First-principles data

PrNpO2I2 (P4mm) was studied in r2SCAN+rVV10, where its electrons per atom (filled shells, O 2p) equals 4.8, its band centre from the valence band top (filled shells, O 2p) equals -4.84 eV, its electrons per atom (filled shells, I 5p) equals 5.3 and its band centre from the valence band top (filled shells, I 5p) equals -3.66 eV.
Within r2SCAN+U, Ba2CeMoO6 (I4/m) is found to have an electrons per atom (filled shells, Mo 4d) of 3.7, a band centre from the valence band top (filled shells, Mo 4d) of -3.62 eV, an electrons per atom (filled shells, O 2p) of 4.9 and a band centre from the valence band top (filled shells, O 2p) of -3.13 eV.
Within r2SCAN+rVV10, Cs7SbH2Br2 (Imm2) is found to have an electrons per atom (filled shells, H 1s) of 1.6, a band centre from the valence band top (filled shells, H 1s) of -2.21 eV, an electrons per atom (filled shells, Br 4p) of 5.8 and a band centre from the valence band top (filled shells, Br 4p) of -4.37 eV.
Sr6PtZn (P-31c) was studied in DFT (r2SCAN), where its electrons per atom (filled shells, Pt 5d) equals 9.6, its band centre from the Fermi level (filled shells, Pt 5d) equals -3.17 eV, its electrons per atom (filled shells, Zn 3d) equals 10 and its band centre from the Fermi level (filled shells, Zn 3d) equals -7.53 eV.
Within r2SCAN+U, SrCuMgF6 (C2/c) is found to have an electrons per atom (filled shells, Cu 3d) of 9.1, a band centre from the valence band top (filled shells, Cu 3d) of -3.03 eV, an electrons per atom (filled shells, F 2p) of 5.8 and a band centre from the valence band top (filled shells, F 2p) of -2.97 eV.
C13H15AlN2 (P-1) was studied in r2SCAN+rVV10, where its electrons per atom (filled shells, N 2p) equals 3.6, its band centre from the valence band top (filled shells, N 2p) equals -5.27 eV, its electrons per atom (filled shells, H 1s) equals 0.6, its band centre from the valence band top (filled shells, H 1s) equals -5.66 eV, its electrons per atom (filled shells, Al 3p) equals 1.0 and its band centre from the valence band top (filled shells, Al 3p) equals -3.21 eV.
MgCdMnTe3 (P3m1) was studied in r2SCAN+rVV10, where its electrons per atom (filled shells, Te 5p) equals 5.1 and its band centre from the valence band top (filled shells, Te 5p) equals -1.97 eV.
Within DFT (r2SCAN), CuMg5O6 (C2/m) is found to have an electrons per atom (filled shells, Cu 3d) of 9.3, a band centre from the valence band top (filled shells, Cu 3d) of -2.40 eV, an electrons per atom (filled shells, O 2p) of 5.5 and a band centre from the valence band top (filled shells, O 2p) of -3.30 eV.
AgSn5 (Cmmm) was studied in DFT (r2SCAN), where its electrons per atom (filled shells, Ag 4d) equals 9.8, its band centre from the Fermi level (filled shells, Ag 4d) equals -5.08 eV, its electrons per atom (filled shells, Sn 5s) equals 1.7, its band centre from the Fermi level (filled shells, Sn 5s) equals -6.61 eV, its electrons per atom (filled shells, Sn 5p) equals 2.4 and its band centre from the Fermi level (filled shells, Sn 5p) equals -3.29 eV.
Within DFT (r2SCAN), EuAg2SiS4 (I222) is found to have an electrons per atom (filled shells, Ag 4d) of 9.8, a band centre from the valence band top (filled shells, Ag 4d) of -4.72 eV, an electrons per atom (filled shells, Eu 5d) of 1.2, an electrons per atom (filled shells, Eu 4f) of 7.0, a band centre from the valence band top (filled shells, Eu 4f) of -0.06 eV and an electrons per atom (filled shells, Si 3p) of 2.2.
Within r2SCAN+rVV10, CsAgUS3 (Cmcm) is found to have an electrons per atom (filled shells, Cs 5p) of 6.0, a band centre from the valence band top (filled shells, Cs 5p) of -8.67 eV, an electrons per atom (filled shells, Ag 4d) of 9.7, a band centre from the valence band top (filled shells, Ag 4d) of -4.51 eV, an electrons per atom (filled shells, U 6d) of 2.4 and an electrons per atom (filled shells, U 5f) of 2.9.
Within DFT (r2SCAN), La2FeCoSi2 (P-4m2) is found to have an electrons per atom (filled shells, Co 3d) of 7.9, a band centre from the Fermi level (filled shells, Co 3d) of -2.10 eV, an electrons per atom (filled shells, Si 3p) of 3.0 and a band centre from the Fermi level (filled shells, Si 3p) of -2.87 eV.
spinel CdAl2Se4 was studied in DFT (r2SCAN), where its electrons per atom (filled shells, Cd 4d) equals 10, its band centre from the valence band top (filled shells, Cd 4d) equals -7.97 eV, its electrons per atom (filled shells, Al 3p) equals 1.7, its electrons per atom (filled shells, Se 4p) equals 4.7 and its band centre from the valence band top (filled shells, Se 4p) equals -2.24 eV.
Within DFT (r2SCAN), La2Y3Pt4 (P21/c) is found to have an electrons per atom (filled shells, La 5d) of 2.1, a band centre from the Fermi level (filled shells, La 5d) of -2.54 eV, an electrons per atom (filled shells, La 4f) of 0.2, a band centre from the Fermi level (filled shells, La 4f) of -2.33 eV, an electrons per atom (filled shells, Y 4d) of 1.9 and a band centre from the Fermi level (filled shells, Y 4d) of -2.67 eV.
Within DFT (r2SCAN), Ni2IrB (Cmcm) is found to have an electrons per atom (filled shells, Ni 3d) of 8.8, a band centre from the Fermi level (filled shells, Ni 3d) of -2.19 eV, an electrons per atom (filled shells, Ir 5d) of 8.0, a band centre from the Fermi level (filled shells, Ir 5d) of -3.61 eV, an electrons per atom (filled shells, B 2p) of 2.7 and a band centre from the Fermi level (filled shells, B 2p) of -5.32 eV.
Within r2SCAN+rVV10, VRuBi (P4/nmm) is found to have an electrons per atom (filled shells, Bi 6p) of 3.1 and a band centre from the Fermi level (filled shells, Bi 6p) of -3.94 eV.
Hf2MnRu (P4/mmm) was studied in DFT (r2SCAN), where its electrons per atom (filled shells, Hf 5d) equals 3.0, its band centre from the Fermi level (filled shells, Hf 5d) equals -2.47 eV, its electrons per atom (filled shells, Mn 3d) equals 5.7, its band centre from the Fermi level (filled shells, Mn 3d) equals -2.21 eV, its electrons per atom (filled shells, Ru 4d) equals 7.4 and its band centre from the Fermi level (filled shells, Ru 4d) equals -2.76 eV.
MnNiSb4 (P2/m) was studied in DFT (r2SCAN), where its electrons per atom (filled shells, Sb 5p) equals 3.4 and its band centre from the Fermi level (filled shells, Sb 5p) equals -3.11 eV.
Li2CeTeO6 (R-3) was studied in DFT (r2SCAN), where its electrons per atom (filled shells, Te 5p) equals 1.2, its band centre from the valence band top (filled shells, Te 5p) equals -4.76 eV, its electrons per atom (filled shells, O 2p) equals 4.9 and its band centre from the valence band top (filled shells, O 2p) equals -1.83 eV.
Within r2SCAN+rVV10, Cs2WS4 (Pnma) is found to have an electrons per atom (filled shells, Cs 5p) of 6.0, a band centre from the valence band top (filled shells, Cs 5p) of -7.16 eV, an electrons per atom (filled shells, W 5d) of 4.6, an electrons per atom (filled shells, S 3p) of 4.7 and a band centre from the valence band top (filled shells, S 3p) of -1.64 eV.
Ca2Au2Zn (Immm) was studied in DFT (r2SCAN), where its electrons per atom (filled shells, Au 5d) equals 9.8, its band centre from the Fermi level (filled shells, Au 5d) equals -4.91 eV, its electrons per atom (filled shells, Zn 3d) equals 10 and its band centre from the Fermi level (filled shells, Zn 3d) equals -7.49 eV.
FrPt2Te3 (R-3m) was studied in r2SCAN+rVV10, where its electrons per atom (filled shells, Pt 5d) equals 9.0, its band centre from the valence band top (filled shells, Pt 5d) equals -2.85 eV, its electrons per atom (filled shells, Te 5s) equals 1.8, its band centre from the valence band top (filled shells, Te 5s) equals -11.32 eV, its electrons per atom (filled shells, Te 5p) equals 4.3 and its band centre from the valence band top (filled shells, Te 5p) equals -2.86 eV.
Within r2SCAN+rVV10, Gd3Au3Sb4 (I-43d) is found to have an electrons per atom (filled shells, Gd 5d) of 2.2, a band centre from the valence band top (filled shells, Gd 5d) of -2.64 eV, an electrons per atom (filled shells, Gd 4f) of 7.1, a band centre from the valence band top (filled shells, Gd 4f) of -5.48 eV, an electrons per atom (filled shells, Au 5d) of 9.5 and a band centre from the valence band top (filled shells, Au 5d) of -5.19 eV.
Y2MnRh3Ge4 (P-4m2) was studied in DFT (r2SCAN), where its electrons per atom (filled shells, Y 4d) equals 2.0, its band centre from the Fermi level (filled shells, Y 4d) equals -2.50 eV, its electrons per atom (filled shells, Mn 3d) equals 5.6, its band centre from the Fermi level (filled shells, Mn 3d) equals -3.03 eV, its electrons per atom (filled shells, Rh 4d) equals 8.4 and its band centre from the Fermi level (filled shells, Rh 4d) equals -2.86 eV.
Within DFT (r2SCAN), Zr2CoRu (P4/mmm) is found to have an electrons per atom (filled shells, Zr 4d) of 3.0, a band centre from the Fermi level (filled shells, Zr 4d) of -2.57 eV, an electrons per atom (filled shells, Co 3d) of 7.8, a band centre from the Fermi level (filled shells, Co 3d) of -2.34 eV, an electrons per atom (filled shells, Ru 4d) of 7.4 and a band centre from the Fermi level (filled shells, Ru 4d) of -2.73 eV.
BaSrPd2As4 (Amm2) was studied in DFT (r2SCAN), where its electrons per atom (filled shells, Ba 5p) equals 6.0, its band centre from the Fermi level (filled shells, Ba 5p) equals -13.35 eV, its electrons per atom (filled shells, Pd 4d) equals 9.2, its band centre from the Fermi level (filled shells, Pd 4d) equals -3.47 eV, its electrons per atom (filled shells, As 4s) equals 1.8 and its band centre from the Fermi level (filled shells, As 4s) equals -10.91 eV.
MnP4O11 (P21/c) was studied in r2SCAN+U, where its electrons per atom (filled shells, Mn 3d) equals 5.1, its band centre from the valence band top (filled shells, Mn 3d) equals -1.34 eV, its electrons per atom (filled shells, P 3p) equals 1.1, its band centre from the valence band top (filled shells, P 3p) equals -7.05 eV, its electrons per atom (filled shells, O 2p) equals 4.8 and its band centre from the valence band top (filled shells, O 2p) equals -4.47 eV.
TbMo2SbO9 (C2/c) was studied in DFT (r2SCAN), where its electrons per atom (filled shells, Tb 5d) equals 1.1, its band centre from the valence band top (filled shells, Tb 5d) equals -3.44 eV, its electrons per atom (filled shells, Mo 4d) equals 3.4, its band centre from the valence band top (filled shells, Mo 4d) equals -4.27 eV, its electrons per atom (filled shells, Sb 5s) equals 1.5 and its band centre from the valence band top (filled shells, Sb 5s) equals -5.60 eV.
BiCrSbO6 (P42nm) was studied in r2SCAN+U, where its electrons per atom (filled shells, Sb 5s) equals 0.7, its band centre from the valence band top (filled shells, Sb 5s) equals -9.27 eV, its electrons per atom (filled shells, Sb 5p) equals 1.1, its band centre from the valence band top (filled shells, Sb 5p) equals -5.94 eV, its electrons per atom (filled shells, O 2p) equals 5.0 and its band centre from the valence band top (filled shells, O 2p) equals -3.81 eV.
Rh2As (Pnma) was studied in DFT (r2SCAN), where its electrons per atom (filled shells, Rh 4d) equals 8.3, its band centre from the Fermi level (filled shells, Rh 4d) equals -2.61 eV, its electrons per atom (filled shells, As 4s) equals 1.5, its band centre from the Fermi level (filled shells, As 4s) equals -12.69 eV, its electrons per atom (filled shells, As 4p) equals 3.3 and its band centre from the Fermi level (filled shells, As 4p) equals -5.38 eV.
LiPd4P2 (Cmmm) was studied in DFT (r2SCAN), where its electrons per atom (filled shells, Pd 4d) equals 9.3, its band centre from the Fermi level (filled shells, Pd 4d) equals -3.22 eV, its electrons per atom (filled shells, P 3p) equals 3.5 and its band centre from the Fermi level (filled shells, P 3p) equals -5.00 eV.
Within r2SCAN+U, AlCrWO6 (P-31c) is found to have an electrons per atom (filled shells, Al 3p) of 0.6, a band centre from the valence band top (filled shells, Al 3p) of -4.68 eV, an electrons per atom (filled shells, Cr 3d) of 4.0, a band centre from the valence band top (filled shells, Cr 3d) of -2.11 eV, an electrons per atom (filled shells, W 5d) of 2.9 and a band centre from the valence band top (filled shells, W 5d) of -4.97 eV.